Calculated properties

## InAl2N3 (Cmc21), (100) surface
r2SCAN results
surface energy γ: 2.03 J/m2